DFT results

amorphous SiOCN with 11% H (modelled as Si40O40N18C10H14), one HCl molecule, at one cell's bottleneck, in a ring of 10 Si, 3 C, 2 N and 5 O atoms, centred 2.26 Å from the nearest atom of the undisturbed glass, closest contact H to O 1.34 Å by r2SCAN+rVV10 (remark: not checked against measurements; the glass is a bond-switching model; for the intact gas, which may also react with the glass) -> barrier to permeation (highest point of the easiest path through the glass, relative to the free gas) 1.12 eV, barrier to diffusion (highest point of the easiest path through the glass, relative to the lowest site) 1.68 eV, zero-point correction to the barrier to permeation 0.06 eV
Ru [P6$_3$/mmc, No. 194], exchange of a host Ru atom with a neighboring Ru vacancy, 2.64 Å hop along (0.33, 0.67, 0.5) in fractional coordinates by RPBE (remark: not checked against measurements) -> energy barrier 2.18 eV
gas-phase dissociative electron attachment e⁻ + GeH2Et2 → GeH2Et⁻ + C2H5 by PBE0-D3(BJ)//ωB97X-D3(BJ) (remark: not checked against measurements) -> thermochemical threshold energy at 0 K 1.68 eV
InGaZnO4 [P2/m], Zn on Ga's site, with its cations ordered, in its lowest form at each charge by DFT-HSE06 (remark: not checked against measurements) -> transition level above valence band (0/-1) 0.65 eV, pressure coefficient of the transition level's height above the valence band (0/-1) -11 meV/GPa, pressure coefficient of the transition level's depth below the conduction band (0/-1) 34 meV/GPa
Si-O scission by HF(aq) in Si(OH)$_3$-OSn(OH)$_3$ (Sn silicate cluster), 3 additional explicit H₂O, etchant at 1 mol L⁻¹, associative reaction path by ωB97M-V/C-PCM//B3LYP-D4 (remark: this method missed its lab check; includes the metal's uptake of water; the metal may hold too few waters; forms with a further bridge, which can be much lower, were left out) -> Gibbs energy of the reactant complex relative to the separated reactants (25 °C) -40.0 kJ/mol, Gibbs energy of the first transition state relative to the separated reactants (Si-F forms, 25 °C) 14.9 kJ/mol, Gibbs energy of the intermediate relative to the separated reactants (adduct, 25 °C) -45.3 kJ/mol, Gibbs energy of the second transition state relative to the separated reactants (Si-O breaks, 25 °C) -25.9 kJ/mol, Gibbs energy of the product complex relative to the separated reactants (25 °C) -42.1 kJ/mol
GaN, Pt$_{\mathrm{Ga}}$ center, charge 0, spin 3/2, about C3v symmetry, nucleus: Ga with 4 N at 1.94 to 1.95 Å, 3.22 Å from the atom with the most spin, mean of 3 alike by DFT-HSE06 (remark: the isotropic part lacks core polarization) -> isotropic ⁶⁹Ga hyperfine coupling a -3.24 MHz, axial ⁶⁹Ga hyperfine coupling b (A∥ = a + 2b) 0.78 MHz
shorted parallel-plate capacitor made of (0001)-oriented WZ Al$_{0.67}$Sc$_{0.33}$N and (111)-oriented, tantalum-terminated TaC electrodes, 8-cation-layer film, minority cations ordered in zigzag chains, rocksalt TaC electrodes strained to the film lattice, monodomain with sharp interfaces, at the contact where P points away from the electrode by r2SCAN+rVV10 (remark: not checked against measurements) -> areal density of contacts from the film's N to the electrode's Ta 10.9 per nm², shortest length of contacts from the film's N to the electrode's Ta 2.07 Å, mean length of contacts from the film's N to the electrode's Ta 2.12 Å, areal density of contacts from the film's Sc to the electrode's Ta 10.9 per nm², shortest length of contacts from the film's Sc to the electrode's Ta 3.14 Å, mean length of contacts from the film's Sc to the electrode's Ta 3.15 Å
the gas-phase reaction SiHMe(OEt)2 → SiHMe(OH)(OEt) + C2H4 by transition-state theory on ωB97M(2)//PBE0-D3(BJ) (remark: not checked against measurements) -> log10 of the high-pressure rate constant in s⁻¹ (200 °C) -16.0, log10 of the high-pressure rate constant in s⁻¹ (300 °C) -10.9, log10 of the high-pressure rate constant in s⁻¹ (400 °C) -7.2
α-Al2O3 [R-3c], Pb on Al's site, charge +1, no free-carrier scattering, 1e20 defects/cm³ by HSE06 (partly with r2SCAN force constants) + T-matrix and Boltzmann transport (remark: the same calculation in r2SCAN missed its lab check on dopants that give free carriers; the defect's scattering is probably a little low) -> mean phonon-defect scattering rate (2 THz) 7.5 ns⁻¹, mean phonon-defect scattering rate (3 THz) 270 ns⁻¹, mean phonon-defect scattering rate (4 THz) 370 ns⁻¹, mean phonon-defect scattering rate (6 THz) 91 ns⁻¹, mean phonon-defect scattering rate (8 THz) 110 ns⁻¹, mean phonon-defect scattering rate (12 THz) 150 ns⁻¹
B-substituted wurtzite Al$_{0.75}$Sc$_{0.25}$N (12.5% cation-site substitution), cell and ions relaxed to zero stress, single Al$_{30}$Sc$_{12}$B$_6$N$_{48}$ SQS cell by r2SCAN+rVV10 -> static permittivity perpendicular to c (at fixed strain) 10.60, static permittivity along c (at fixed strain) 14.00
MgAl$_2$O$_4$ spinel, In$_{\mathrm{Al}}$ center by DD-RSH-CAM (remark: the host's gap may be too wide) -> transition level above valence band (0/-2) 8.29 eV, transition level below conduction band (0/-2) 0.94 eV
Si$_3$N$_4$(0001) (β phase, NH$_2$: 6.0 nm⁻², NH: 6.0 nm⁻²), Cl atom (bonded to 3 F, and to N of the surface) of intact adsorbed ClF3, adsorbed at an areal density of 0.67/nm² by HSE06 ΔSCF on r2SCAN+rVV10 geometries (remark: not checked against measurements; at best metastable, as a reacted form is lower; less sure, as electrons probably drifted into a level that the hole pulls down) -> core-level Cl 2p3/2 binding-energy shift (relative to Cl bonded to 3 F in gaseous ClF3) -5.44 eV